DFT results

formula & case & method & remark & result \\
\hline
(0001) face of beta-Si$_{3}$N$_{4}$ carrying 6.0 OH and 6.0 NH groups per square nanometer & etch step (*N)2(*NH)Si(OH) + HF(g) + NH3(g) → (*N)2(*NH)SiF + H2O(g) + NH3(g) (HF replacing OH, with NH3 as the proton's relay), computational cell spanning 1.50 nm² in the surface plane & HSE06-D3(BJ)//r²SCAN+rVV10 with a ωB97M-V cluster correction & not checked against measurements; a proton is already shared or passed in the adsorbed state; the surface is metastable, as it has a lower form & ΔE$_{ads}$ of the co-adsorbed reactant pair (negative if favorable) -1.35 eV \\
α-cristobalite SiO$_{2}$(101) at a hydroxyl coverage of 4.9 nm⁻² (one OH per silanol Si) & reaction O-H* + SiMe3(NHSiMe3) + MeNH2 → O-SiMe3* + SiMe3(NH2) + MeNH2 (first ligand exchange), calculated in a cell of 1.63 square nanometers & r²SCAN+rVV10 & not checked against measurements & pre-reaction co-adsorption energy of both molecules, negative if bound -1.77 eV; E(separated products) − E(separated reactants) -0.73 eV; E(separated products) − E(separated reactants) at the best site found -0.83 eV \\
Si0.5Ge0.5(100), with OH on each dimer's Si and H on its Ge, on alternate sides of the row & etch step (*GeH)(*Si)2Si(OH) + HF(g) + H2O(g) → (*Si)2SiF(OH) + *GeH2 + H2O(g) (HF breaking the Si-Ge dimer bond, with H2O as the proton's relay), at the Si that starts bonded to O at 1.66, Si at 2.35, Si at 2.36 and Ge at 2.47 Å, whose 2.47 Å bond breaks, 1.22 nm² cell & rev-vdW-DF2//r²SCAN+rVV10 & not checked against measurements; one random arrangement of the alloy & ΔE$_{ads}$ of the co-adsorbed reactant pair (negative if favorable) -1.21 eV; E(separated products) − E(separated reactants) -1.39 eV; reaction energy from separated reactants to adsorbed products -1.67 eV; E$_{des}$ of the gaseous product 0.28 eV \\
Ge(100)-(2×1), with one SH and one H on each dimer, and every SH on the same side of the row & etch step (*Ge)2(*GeH)Ge(SH) + HF(g) + HF(g) → (*Ge)2(*GeH)GeF + HF(g) + H2S(g) (HF replacing SH, with a second HF as the proton's relay), at a site where one Ge atom starts bonded to S at 2.26, Ge at 2.45, Ge at 2.46, Ge at 2.50 Å, 1.28 nm² cell & ωB97M-V//r²SCAN+rVV10 & not checked against measurements & pre-reaction coadsorption energy of both molecules, negative when bound -0.93 eV \\